Simulation summary

formula & space group & functional & remark & result \\
\hline
LaMgPdSi2 & I-4m2 & r2SCAN meta-GGA & - & n(La 5d) per atom summed over filled states 2.3; normalized first moment of the occupied La 5d projected density of states about E$_F$ -2.52 eV; n(La 4f) per atom summed over filled states 0.2; normalized first moment of the occupied La 4f projected density of states about E$_F$ -1.89 eV; n(Pd 4d) per atom summed over filled states 9.3; normalized first moment of the occupied Pd 4d projected density of states about E$_F$ -3.45 eV \\
Sr$_2$NiZn$_2$ & C2/m, no. 12 & r2SCAN meta-GGA & - & real part of the relative permittivity at 633 nm -7.1; imaginary part of the relative permittivity at 633 nm 14 \\
La$_3$CoCu & P$\bar{1}$, no. 2 & r2SCAN meta-GGA & - & mean Bader basin volume V$_{Bader}$ of La 29.0 Å³; mean Bader basin volume V$_{Bader}$ of Co 22.5 Å³; mean Bader basin volume V$_{Bader}$ of Cu 26.6 Å³ \\
Ac3Ga5SnO14 & P321 & r2SCAN meta-GGA & - & ab-plane effective electron mass 0.36 m_e; electron effective mass along c 0.35 m_e \\
La$_3$PtTe$_2$ & I4/mmm, no. 139 & r²SCAN+rVV10 & - & average interband ε₂ between 800 and 2500 nm 10 \\
Pt$_3$V$_2$S$_8$ & Pbam, no. 55 & r2SCAN meta-GGA & - & bulk elastic modulus 39 GPa \\
CsKSb$_2$O$_4$ & C2, no. 5 & r2SCAN meta-GGA & - & conduction-band effective mass 0.96 m_e \\
Zr$_2$CoPdCu$_2$In$_2$ & P$\bar{4}$m2, no. 115 & r²SCAN + SOC & - & magnetocrystalline anisotropy K 0.016 MJ/m³; anisotropy energy E$_{ani}$ 0.013 meV per magnetic atom \\
Cs$_2$Au$_2$NpTe$_4$ & C2/m, no. 12 & r²SCAN+rVV10 & - & V/N 36.7 Å³/atom \\
Cs$_2$NaCmBr$_6$ & Fm$\bar{3}$m, no. 225 & r²SCAN+rVV10 & - & DOS effective mass m$_d$* of the conduction band 19 m_e; effective conduction band density of states (300 K) 2.1e+21 cm^-3; energy distance to the next-lowest conduction band with the same spin orientation 0.12 eV; absolute energy difference between the majority- and minority-spin conduction band edges 0.96 eV; valence-band hole effective mass 2.5 m_e; hole density-of-states effective mass 4.1 m_e \\
PtSeS & R$\bar{3}$m, no. 166 & r²SCAN + SOC & - & valence-band spin splitting Δ$_v$ 0.00 meV; valence-band spin-splitting coefficient α 0.00 eV Å; conduction-band spin splitting 0.00 meV; spin-splitting coefficient α$_{CB}$ 0.00 eV Å \\
Ca$_2$ZnRuO$_6$ & C2/m, no. 12 & r2SCAN meta-GGA & - & g(E$_F$) 0.44 per eV per atom \\
CsSmMnSe$_3$ & Cmcm, no. 63 & HSE06 hybrid DFT & 4f levels left out & calculated E$_g$ 2.88 eV \\
Ti$_2$Ni$_2$Rh & P4/mbm, no. 127 & r2SCAN meta-GGA & - & free-carrier plasma frequency 3.60 eV; root-mean-square Fermi velocity 2.59 ×10⁵ m/s; bulk resistivity × electron mean free path 10.8 ×10⁻¹⁶ Ω m²; minimum plasma frequency 3.50 eV; ħω_p (max) 3.79 eV; resistivity × MFP along the best axis 10.5 ×10⁻¹⁶ Ω m² \\
Rb3NdTm2O6 & C2/m & HSE06 hybrid DFT & 4f levels left out & calculated E$_g$ 4.98 eV \\
Nb2Cr4Ga3C3 & C2/c & r2SCAN meta-GGA & - & ρλ along the worst axis 44.8 ×10⁻¹⁶ Ω m² \\